Within LDA on r²SCAN+rVV10 geometries, H⁺ bonded to O at the (110) 180° domain wall in tetragonal PbTiO3 (SrTiO3-clamped a and b axes, net charge +1 on the defect, crystal coordinates (0.5, 0.5, 0) in the non-polar parent cell, defect density on the wall 1 per 91 Å²) (remark: not checked against measurements; may not be converged with the cell's length) is found to have a domain-wall motion barrier without the defect, for the same wall area of 0.373 eV.
Within PBEsol on r²SCAN+rVV10 geometries, F-for-O substitution at the (100) 180° domain wall of tetragonal BaTiO3 (SrTiO3-clamped a and b axes, net charge +1 on the defect, crystal coordinates (0.5, 0.5, 0) in the non-polar parent cell, defect density on the wall 1 per 65 Å², wall moving as a whole flat front) (remark: not checked against measurements) is found to have a domain-wall motion barrier without the defect, for the same wall area of 0.335 eV.